Computed values

| formula | symmetry | system | functional | remark | result |
|---|---|---|---|---|---|
| the gas-phase dissociative ionization e⁻ + HNsBu2 → CH3CH2CH(CH3)NHC(CH3)CH2CH3⁺ + H + 2 e⁻ | - | parent molecule: di-sec-butylamine | ωB97M-V//ωB97X-D3(BJ) | - | thermochemical threshold energy at 0 K 8.41 eV |
| HfO2 in the tetragonal P42/nmc phase with 12.5% indium and 12.5% tantalum substitution on the cation sublattice | - | cell and ions relaxed to zero stress, single Hf24In4Ta4O64 SQS cell | r2SCAN | not checked against measurements; the tetragonal cell is distorted, and is tetragonal only on average | shortest edge of the pseudocubic cell 5.066 Å; middle edge of the pseudocubic cell 5.074 Å; longest edge of the pseudocubic cell 5.275 Å |
| gas-phase electron-impact dissociative ionization CHCl3 + e⁻ → Cl⁺ + CHCl2 + 2e⁻ | - | - | r2SCAN-D4//ωB97X-D3(BJ) | - | thermochemical threshold energy at 0 K 16.00 eV |
| Si-terminated CoSi2(111) surface with one Si atom at 6.1 Å depth replaced by Ir | - | - | r2SCAN+rVV10 on rescaled rev-vdW-DF2 geometries | the same calculation in rev-vdW-DF2 missed its lab check on pure metals; the thin clean slab is slightly more stable with its upper planes slid | substitution energy (Ir taken from solid Ir, Si returned to solid Si) 0.41 eV |
| gas-phase formation of MoH(O)2Cl and SiH3SiH2Cl from MoO2Cl2 and Si2H6 via ligand exchange | - | - | CCSD(T)//ωB97X-D3(BJ) | not checked against measurements; its basis overbinds saddles with such heavy atoms, so the barrier is probably too low | activation enthalpy at 298 K (from separated reactants, singlet path) 107.2 kJ/mol |
| InGaZnO4 (amorphous) | - | Zn atom (bonded to 4 O; 2.79 Å from the defect) at interstitial H (charge -1; as H on metal; nearest metals Ga at 1.7 Å, Zn at 1.7 Å, Zn at 2.8 Å, Ga at 3.1 Å and Zn at 3.2 Å) | LAK on r2SCAN geometries | such values missed their lab check; a learned potential made the glass; usually not the lowest form at this charge | quadrupole coupling C_Q of ⁶⁷Zn -21.5 MHz |
| polar Pca2₁ Hf0.5Zr0.5O2 containing Gd on 6.25% of cation sites together with compensating O-site vacancies on 1.56% of O sites | - | at zero stress, single quasirandom Hf15Zr15Gd2O63 supercell without domain walls, tensor axes: 1 long axis, 3 along P (P = 0 in fluorite) | r2SCAN | not checked against measurements | piezoelectric constant e33 -1.34 C/m²; piezoelectric constant e31 -1.61 C/m²; piezoelectric constant e32 -1.62 C/m²; piezoelectric constant e15 -0.26 C/m²; piezoelectric constant e24 0.64 C/m² |
| hexagonal germanium | P63/mmc | Bi-on-Ge substitutional defect at the (0001)-plane I3 (T2) SF, +1 charge state, referenced to the corresponding site in the bulk | HSE06 on r2SCAN geometries (VASP) | not checked against measurements | site energy (1.2 Å from the fault's middle, in hexagonal stacking) -0.003 eV; site energy (2.1 Å from the fault's middle, in cubic stacking) 0.045 eV |
| dissociation of adsorbed Al(CH3)2ClI into adsorbed Al(CH3)ClI and CH3 on the Al-terminated Al3Ti(110) surface | - | - | harmonic transition-state theory on RPBE//rev-vdW-DF2 | further bonds break past the saddle | log10 of the forward rate constant in s⁻¹ (200 °C) 2.9; log10 of the forward rate constant in s⁻¹ (300 °C) 4.7; log10 of the forward rate constant in s⁻¹ (400 °C) 6.0; log10 of the backward rate constant in s⁻¹ (300 °C, per site at unit coverages) 2.4 |
| gas-phase reaction Ga(OtBu)3 + H2O → Ga(OH)(OtBu)2 + tBuOH | - | - | transition-state theory on r2SCAN-D4//PBE0-D3(BJ) | not checked against measurements; the saddle lies below the separated products; the reactants first form a complex; the barrier from the reactants' complex may be much higher | log10 of the rate per molecule in s⁻¹ under 100 Pa of the co-reactant (300 °C) 6.3; log10 of the rate per molecule in s⁻¹ under 100 Pa of the co-reactant (400 °C) 5.8 |
| gas-phase reaction Si(NMe2)2(OiPr)2 → Si(NMe2)(OiPr)2 + NMe2 | - | - | ωB97M-V//PBE0-D3(BJ) | not checked against measurements | bond dissociation enthalpy at 298 K 438.7 kJ/mol; Gibbs energy of reaction at 298 K and 1 bar 376 kJ/mol; Gibbs energy of reaction at 500 K and 1 bar 332 kJ/mol; Gibbs energy of reaction at 700 K and 1 bar 288 kJ/mol |
| gaseous TiCl3(OtBu)⁺ | - | doublet, cation of: (tert-butoxo)trichlorotitanium | ωB97X-D3(BJ) | the ion is at best metastable | highest Hirshfeld spin population on one Cl atom 0.02; Hirshfeld spin population on the tert-butoxo ligand 0.95 |